crystal  symmetry  case  method  result
GeTi  Pm-3m  -  DFT-PBE  average DOS within approximately ±0.2 eV of the Fermi level 1.561 states/eV per atom; average electron speed at the Fermi level 2.611 10⁵ m/s
TaLi2PO6  P4/m  at 2 GPa  HSE06@PBE  calculated smallest valence-to-conduction band gap at the same k-point 4.686 eV